Calculated properties

1. NiHg2CdPb2 (11-20) [R-3m, no. 166], 7.0 Å thick layer: DFT-PBEsol E_vac − E_F 4.04 eV